Calculated properties

According to r2SCAN on r2SCAN+rVV10 geometries, one Ne atom in SiO₂ in the amorphous state (lowest-energy site in one cell, centered 2.95 Å from the nearest atom of the pristine glass, shortest contact Ne–O 2.97 Å) (remark: not checked against measurements; a learned potential made the glass) has an energy of solution from the gas phase (negative if energetically favourable) of -0.06 eV.
At the r2SCAN level, Mg_W in tungsten silicide (I4/mmm) (chemical-potential range limited by precipitation of the pure elements or by vacancies forming spontaneously, without other compounds as competing phases) (remark: not checked against measurements; may not be converged with the cell's size) shows a solution energy of Mg under W-rich conditions, relative to bulk Mg of 3.13 eV and a solution energy of Mg under Si-rich conditions, relative to bulk Mg of 2.20 eV.
According to RPBE on r2SCAN geometries, Sn_Ti in pentatitanium trisilicide (P6₃/mcm) (lowest-energy inequivalent site, rich limits bounded by the elemental phases or spontaneous vacancy formation, competing compounds not considered) (remark: not checked against measurements) has a solution energy of Sn under Ti-rich conditions, relative to bulk Sn of 2.11 eV and a solution energy of Sn under Si-rich conditions, relative to bulk Sn of 0.91 eV.
According to rev-vdW-DF2 on r2SCAN+rVV10 geometries, one Xe atom in porous methylated silica glass (SiCOH) containing two CH3 groups per three Si (modeled by Si₂₇C₁₈O₄₅H₅₄) (lowest-energy site in one cell, centered 3.34 Å from the nearest atom of the pristine glass, shortest contact Xe–H 3.38 Å) (remark: not checked against measurements; the glass is a bond-switching model) has an energy of solution from the gas phase (negative if energetically favourable) of -0.32 eV.
At the rev-vdW-DF2 on r2SCAN+rVV10 geometries level, one H2O molecule in glassy phosphosilicate network of composition Si₃₂P₄O₇₄ with 0.125 P atoms per Si (lowest-energy site in one cell, centered 1.96 Å from the nearest atom of the pristine glass, shortest contact H–O 1.63 Å) (remark: not checked against measurements; the glass is a bond-switching model) shows an energy of solution from the gas phase (negative if energetically favourable) of -0.50 eV.
According to r2SCAN+rVV10, one Ar atom in amorphous sp²-bonded BN (at one cell's lowest site, centred 2.85 Å from the nearest atom of the undisturbed glass, closest contact Ar to B 3.09 Å) (remark: not checked against measurements; the glass is a bond-switching model; bonds of the glass change; counted from a lower form of the glass) has an energy of solution from the gas phase (negative if energetically favourable) of -0.23 eV and a vibrational zero-point contribution to the solution energy E_sol of 0.02 eV.
According to r2SCAN, an extra Ga atom in amorphous AlN (charge +3, Fermi level at mid-gap, mean over cells' lowest sites) (remark: not checked against measurements; a learned potential made the glass) has a solution energy with respect to elemental bulk Ga of 2.38 eV and an E_sol (ref. free Ga atom) of -0.46 eV.
At the r2SCAN level, Al_Ir in iridium dioxide (P4₂/mnm) (chemical-potential range limited by precipitation of the pure elements or by vacancies forming spontaneously, without other compounds as competing phases) (remark: not checked against measurements) shows a solution energy of Al under Ir-rich conditions, relative to bulk Al of -5.64 eV and a solution energy of Al under O-rich conditions, relative to bulk Al of -8.50 eV.
According to r2SCAN+rVV10 on rescaled r2SCAN geometries, Br bound to the Ni vacancy in nickel monoaluminide (Pm3̄m) (Br neighboring 8 Al and 6 Ni, vacancy creation included, reference states: Br₂(g) for added Br, elemental nickel for removed Ni) (remark: not checked against measurements) has a solution energy without ZPE correction of 4.84 eV and a zero-point-corrected dissolution energy (zero-point term from r²SCAN) of 4.85 eV.
According to PBEsol on r2SCAN geometries, Ni_Ta in ditantalum carbide (P3̄m1) (remark: not checked against measurements) has a defect formation energy of dissolved Ni, chemical potentials fixed by bulk Ni and bulk Ta of 2.77 eV.
At the PBE0-D3(BJ) on r2SCAN+rVV10 geometries level, one HCl molecule in amorphous SiOCN with 11% H (modelled as Si40O40N18C10H14) (at one cell's lowest site, centred 2.78 Å from the nearest atom of the undisturbed glass, closest contact H to O 1.80 Å) (remark: not checked against measurements; the glass is a bond-switching model; for the intact gas, which may also react with the glass) shows an energy of solution from the gas phase (negative if energetically favourable) of -0.50 eV.
According to RPBE on r2SCAN geometries, Cu_Zr in zirconium monocarbide (Fm3̄m) (chemical-potential range limited by precipitation of the pure elements or by vacancies forming spontaneously, without other compounds as competing phases) (remark: not checked against measurements) has a solution energy of Cu under Zr-rich conditions, relative to bulk Cu of 5.81 eV and a solution energy of Cu under C-rich conditions, relative to bulk Cu of 4.94 eV.